Q: What does HSE06 hybrid DFT give for PbHgSe2 (#123)?
A: The theoretical band gap is 0.00 eV.

Q: What does r2SCAN meta-GGA give for CaAg2S2 (P-3m1) (at 20 GPa)?
A: The theoretical band gap is 1.55 eV.